## Ti5Pd (Cmmm)
r2SCAN+rVV10 results
elongation of the Wulff shape: 1.04
degree of flatness of the equilibrium particle shape: 1
relative area of the most exposed facet family in the Wulff construction: 26 %
area-weighted mean surface energy from the Wulff construction: 2.194 J/m²
formation energy E_f of 5 nm NPs: 0.099 eV per atom
sphericity of the Wulff shape: 0.97

## LiBeBO3 (#14)
DFT-HSE06 results
computed band gap: 8.19 eV